Simulation summary

Compound & Case & Theory & Remark & Result \\
\hline
gaseous RhH3 & name: rhodium trihydride & ωB97M-V//ωB97X-D3(BJ) & - & multiplicity of the most stable spin state 1 \\
aqueous conversion of [CdCl(OH)(H2O)3] (distorted trigonal bipyramidal, singlet) to [CdCl(OH)(H2O)2] (tetrahedral, singlet) & balanced by liquid water & LC-ωPBE-D3(BJ)/SMD//B3LYP-D4 with no outer waters & not checked against measurements & standard Gibbs free energy change at 25 °C -6.8 kJ mol⁻¹ \\